Simulation summary

Calculations on the (100) face of SrPdAuSn<sub>2</sub> (space group P4/nmm) (7.0 Å film) with DFT (r2SCAN) yield a mean distance to the nearest neighbour of 2.840 Å, a distance between the film's outermost nuclei of 5.157 Å and a shortest distance between two atoms of 2.626 Å. Calculations on Hf<sub>3</sub>Ta<sub>2</sub>S<sub>5</sub>Se<sub>5</sub> (space group P3m1) with rVV10 yield a density of states within about 0.4 eV of the Fermi level of 0.345 states/eV per atom. Calculations on the (10-10) face of Ca<sub>3</sub>Pt<sub>2</sub>In<sub>3</sub> (space group P-62m) (12.7 Å film) with HSEsol (remark: doubtful: it includes the strain energy of another functional's geometry) yield a surface energy of 0.97 J/m2. Calculations on K on the Li site (K<sub>Li</sub>) in LiO<sub>8</sub> (space group P-1) (1 in 4) with rVV10 yield a substitution energy of -0.01 eV. With DFT (PBEsol), we obtain for a neutral In vacancy defect (site 1 of 2) in Rh4NiZnIn2 (space group #123) (32-site supercell, all Δμ = 0 relative to the elemental phases) a formation energy of 3.32 eV. With DFT (PBEsol), we obtain for the neutral O vacancy (V<sub>O</sub>) (site 4 of 4) in TiRu<sub>3</sub>O<sub>8</sub> (space group P2/m) (48-atom cell, from the pure elements) a formation energy of 3.79 eV. With hybrid DFT (HSE06), we obtain for Al<sub>2</sub>Te<sub>3</sub> (space group Cc) a calculated band gap of 2.19 eV. Experiment gives Al2Te3 (hexagonal, P63mc) a band gap of 2.3 eV. Calculations on SrLa<sub>2</sub>Ag (space group P4mm) with r2SCAN+SOC yield a density of states within about 0.4 eV of the Fermi level of 1.162 states/eV per atom. Calculations on the (11-20) face of Sc<sub>2</sub>BiTe (space group R-3m) (6.2 Å film) with hybrid DFT (HSE06) (remark: doubtful: it includes the strain energy of another functional's geometry) yield a surface energy of 0.84 J/m2. Calculations on Mo substituting for Ti in ZrTiAs2 (space group P63mc) (1 in 8) with DFT (r2SCAN) yield a density of states within about 0.4 eV of the Fermi level of 0.456 states/eV per atom. Calculations on the (100) face of Rb<sub>2</sub>PBr<sub>5</sub> (space group I4mm) (7.7 Å film) with mBEEF yield a calculated band gap of 3.14 eV. Calculations on the neutral Sc vacancy (V<sub>Sc</sub>) (12-fold site) in Sc<sub>3</sub>Si (space group Pnma) (32-atom cell) with MGGAC yield a density of states within about 0.4 eV of the Fermi level of 1.018 states/eV per atom. Calculations on vanadium on the Sc site (next to 4 As and 2 Se) in Sc<sub>5</sub>As<sub>2</sub>Se<sub>2</sub> (space group Cmce) (1 in 20) with rev-vdW-DF2 (remark: doubtful: it includes the strain energy of another functional's geometry) yield a substitution energy of 1.44 eV. With MACE-MPA-0 (machine-learned potential), we obtain for neutral antisite Al on the Ga sublattice (Al<sub>Ga</sub>) (site 1 of 3) in Ga<sub>3</sub>AlN<sub>4</sub> (space group Fmm2) (32-atom cell, from the pure elements) a formation energy of -1.87 eV. With DFT (r2SCAN), we obtain for neutral antisite Mg on the Zr sublattice (Mg<sub>Zr</sub>) in MgZrPdAg (space group F-43m) (32-atom cell) a mean outward shift of the defect site's first shell of neighbours of 0.001 Å and a largest shift of a host atom of 0.075 Å. With DFT (r2SCAN), we obtain for the (100) face of Fe<sub>4</sub>Co<sub>4</sub>Ni<sub>5</sub> (space group I4/m) (4.5 Å film) a surface energy of 2.60 J/m2. Calculations on the neutral Pd vacancy (V<sub>Pd</sub>) (site 3 of 4) in Ca<sub>2</sub>MnPd<sub>9</sub> (space group P4/mmm) (24-atom cell, from the pure elements) with DFT (r2SCAN) yield a formation energy of 1.08 eV. Calculations on the (11-20) face of Sc<sub>2</sub>TeS (space group R3m) (3.8 Å film) with DFT (r2SCAN) yield a density of states within about 0.2 eV of the Fermi level of 0.928 states/eV per atom. With DFT (PBEsol), we obtain for a neutral C vacancy in TiTaC (space group P3m1) (27-atom cell) a density of states within about 0.4 eV of the Fermi level of 0.744 states/eV per atom. Calculations on neutral antisite Ca on the Ru sublattice (Ca<sub>Ru</sub>) in CaRu<sub>2</sub>O<sub>6</sub> (space group P-31m) (27-atom cell) with DFT (r2SCAN) (remark: doubtful: differences from other cells or methods may come from unequal k-meshes, smearings or other settings) yield a largest spin moment on one atom of 1.582 μB. Calculations on a neutral H interstitial in ZrTiGe2O8 (space group Cm) (36-atom cell) with DFT (PBEsol) (remark: doubtful: the moment doesn't fit the electron count, so bands are partly filled on this k-mesh) yield a calculated widest gap near the Fermi level of 2.976 eV and a calculated gap between filled and empty levels of 0.000 eV. Calculations on LaAuCu<sub>2</sub> (space group R3m) with r2SCAN+rVV10 (remark: doubtful: it includes the strain energy of another functional's geometry) yield a formation energy of -0.35 eV/atom. With DFT (PBEsol), we obtain for ScRuSi (space group P-62m) a formation energy of -0.96 eV/atom. With DFT (r2SCAN), we obtain for the (100) face of In<sub>4</sub>GaP<sub>4</sub>As (space group Imm2) (6.2 Å film) an electron affinity of 4.61 eV.